First-principles data

Br3CCs4N in R3m by diffusion Monte Carlo on cohesion (with LDA's fixed nodes, against r2SCAN) -> DMC correction to the cohesive energy 0.13 eV atom⁻¹
BeSO4 in I-4 by diffusion Monte Carlo on cohesion (with LDA's fixed nodes, against r2SCAN) -> DMC correction to the cohesive energy -0.14 eV atom⁻¹
(CO2)3(Cl2) in R-3c by diffusion Monte Carlo on cohesion (with LDA's fixed nodes, against r2SCAN) -> DMC correction to the cohesive energy -0.09 eV atom⁻¹
antifluorite diberyllium carbide by diffusion Monte Carlo on cohesion (with LDA's fixed nodes, against r2SCAN) -> DMC correction to the cohesive energy -0.30 eV atom⁻¹
O24Sb7Y9 in R3 by diffusion Monte Carlo on cohesion (with LDA's fixed nodes, against r2SCAN) -> DMC correction to the cohesive energy 0.02 eV atom⁻¹
AlKSe4Si in I222 by diffusion Monte Carlo on cohesion (with LDA's fixed nodes, against r2SCAN+rVV10) -> DMC correction to the cohesive energy -0.04 eV atom⁻¹
B2PS in P-3m1 by diffusion Monte Carlo on cohesion (with LDA's fixed nodes, against r2SCAN+rVV10) -> DMC correction to the cohesive energy -0.19 eV atom⁻¹
C8HS in P1 by diffusion Monte Carlo on cohesion (with LDA's fixed nodes, against r2SCAN+rVV10) -> DMC correction to the cohesive energy -0.08 eV atom⁻¹
Cs4STe in P4/mmm by diffusion Monte Carlo on cohesion (with LDA's fixed nodes, against r2SCAN) -> DMC correction to the cohesive energy 0.10 eV atom⁻¹
pyrite-type magnesium ditelluride in Pa-3 by diffusion Monte Carlo on cohesion (with LDA's fixed nodes, against r2SCAN) -> DMC correction to the cohesive energy 0.06 eV atom⁻¹
yttrium orthoborate in Pnma by diffusion Monte Carlo on cohesion (with LDA's fixed nodes, against r2SCAN) -> DMC correction to the cohesive energy 0.10 eV atom⁻¹
Ca2TeBr2 in P-3m1 by diffusion Monte Carlo on cohesion (with LDA's fixed nodes, against r2SCAN+rVV10) -> DMC correction to the cohesive energy -0.12 eV atom⁻¹
zinc blende beryllium monosulfide in F-43m by diffusion Monte Carlo on cohesion (with LDA's fixed nodes, against r2SCAN+rVV10) -> DMC correction to the cohesive energy -0.32 eV atom⁻¹
Br2O5 in P21/c by diffusion Monte Carlo on cohesion (with LDA's fixed nodes, against r2SCAN+rVV10) -> DMC correction to the cohesive energy -0.33 eV atom⁻¹
Mg3S2Se in Cc by diffusion Monte Carlo on cohesion (with LDA's fixed nodes, against r2SCAN) -> DMC correction to the cohesive energy -0.03 eV atom⁻¹
Sr3(BO3)2 in R-3c by diffusion Monte Carlo on cohesion (with LDA's fixed nodes, against r2SCAN+rVV10) -> DMC correction to the cohesive energy -0.20 eV atom⁻¹
MgZrN2 in R-3m by diffusion Monte Carlo on cohesion (with LDA's fixed nodes, against r2SCAN) -> DMC correction to the cohesive energy 0.05 eV atom⁻¹
SrAlC2 (strontium aluminum carbide) in R-3m by diffusion Monte Carlo on cohesion (with LDA's fixed nodes, against r2SCAN) -> DMC correction to the cohesive energy -0.02 eV atom⁻¹
KLi4Ba3H11 (potassium lithium barium hydride) in P212121 by diffusion Monte Carlo on cohesion (with LDA's fixed nodes, against r2SCAN) -> DMC correction to the cohesive energy 0.01 eV atom⁻¹
cristobalite-like boron orthophosphate by diffusion Monte Carlo on cohesion (with LDA's fixed nodes, against r2SCAN) -> DMC correction to the cohesive energy -0.01 eV atom⁻¹
Ca2C2Te in R-3m by diffusion Monte Carlo on cohesion (with LDA's fixed nodes, against r2SCAN) -> DMC correction to the cohesive energy 0.03 eV atom⁻¹
N2O10Y2Zr5 in P-1 by diffusion Monte Carlo on cohesion (with LDA's fixed nodes, against r2SCAN) -> DMC correction to the cohesive energy 0.16 eV atom⁻¹
KClF6 in R-3 by diffusion Monte Carlo on cohesion (with LDA's fixed nodes, against r2SCAN) -> DMC correction to the cohesive energy -0.27 eV atom⁻¹
phosphoric anhydride in Fdd2 by diffusion Monte Carlo on cohesion (with LDA's fixed nodes, against r2SCAN) -> DMC correction to the cohesive energy 0.00 eV atom⁻¹
F2Mg5O8Si2 in P21/c by diffusion Monte Carlo on cohesion (with LDA's fixed nodes, against r2SCAN) -> DMC correction to the cohesive energy 0.00 eV atom⁻¹
Be23N22Si5 in Pmm2 by diffusion Monte Carlo on cohesion (with LDA's fixed nodes, against r2SCAN) -> DMC correction to the cohesive energy -0.17 eV atom⁻¹
aluminium orthoborate in C2/c by diffusion Monte Carlo on cohesion (with LDA's fixed nodes, against r2SCAN) -> DMC correction to the cohesive energy 0.02 eV atom⁻¹
cesium strontium iodide in Pnma by diffusion Monte Carlo on cohesion (with LDA's fixed nodes, against r2SCAN) -> DMC correction to the cohesive energy 0.09 eV atom⁻¹
trirutile magnesium antimonate by diffusion Monte Carlo on cohesion (with LDA's fixed nodes, against r2SCAN) -> DMC correction to the cohesive energy 0.11 eV atom⁻¹
rock salt calcium monotelluride by diffusion Monte Carlo on cohesion (with LDA's fixed nodes, against r2SCAN) -> DMC correction to the cohesive energy -0.05 eV atom⁻¹
MgSb2Te4 in P-3m1 by diffusion Monte Carlo on cohesion (with LDA's fixed nodes, against r2SCAN+rVV10) -> DMC correction to the cohesive energy -0.18 eV atom⁻¹
KScO2 (potassium scandium oxide) in I-42d by diffusion Monte Carlo on cohesion (with LDA's fixed nodes, against r2SCAN) -> DMC correction to the cohesive energy -0.08 eV atom⁻¹